Calculated properties

[DFT (r2SCAN)] zinc gallium aluminum fluoride ZnGaAlF₆ in P312: ∂Eg/∂p = -161 meV/GPa, theoretical change in band gap per unit volumetric strain = 6.29 eV, theoretical direct-gap volume deformation potential aV = 5.86 eV, bulk modulus under hydrostatic loading = 39.2 GPa
[DFT (r2SCAN)] BaMgO₆SrTe in F4̄3m: ∂Eg/∂p = 60.5 meV/GPa, theoretical change in band gap per unit volumetric strain = -7.90 eV, theoretical direct-gap volume deformation potential aV = -7.90 eV, bulk modulus under hydrostatic loading = 131 GPa
[r²SCAN+rVV10] sodium holmium chloride Na₃HoCl₆ in P2₁/c (remark: 4f levels left out): ∂Eg/∂p = -27.3 meV/GPa, theoretical change in band gap per unit volumetric strain = 0.68 eV, theoretical direct-gap volume deformation potential aV = 0.75 eV, bulk modulus under hydrostatic loading = 24.8 GPa
[r²SCAN+rVV10] C₄H₁₂O₃P₂ in C2/c: ∂Eg/∂p = 170 meV/GPa, theoretical change in band gap per unit volumetric strain = -2.02 eV, theoretical direct-gap volume deformation potential aV = -2.02 eV, bulk modulus under hydrostatic loading = 11.9 GPa
[DFT (r2SCAN)] CsYP4O12 in P21/c: ∂Eg/∂p = 76.8 meV/GPa, theoretical change in band gap per unit volumetric strain = -4.75 eV, theoretical direct-gap volume deformation potential aV = -4.82 eV, bulk modulus under hydrostatic loading = 61.8 GPa
[r²SCAN+U] scandium chromium fluoride Sc₂CrF₈ in C2/m: ∂Eg/∂p = -24.3 meV/GPa, theoretical change in band gap per unit volumetric strain = 1.95 eV, theoretical direct-gap volume deformation potential aV = 1.60 eV, log-log slope of magnetic moment versus volume = 0.01, bulk modulus under hydrostatic loading = 80.3 GPa
[DFT (r2SCAN)] Hf₃O₈Si in P4̄3m: ∂Eg/∂p = 18.1 meV/GPa, theoretical change in band gap per unit volumetric strain = -4.59 eV, theoretical direct-gap volume deformation potential aV = -4.72 eV, bulk modulus under hydrostatic loading = 253 GPa
[DFT (r2SCAN)] potassium sodium rhodium fluoride K₂NaRhF₆ in Fm3̄m: ∂Eg/∂p = 27.5 meV/GPa, theoretical change in band gap per unit volumetric strain = -1.43 eV, theoretical direct-gap volume deformation potential aV = -1.43 eV, bulk modulus under hydrostatic loading = 52.0 GPa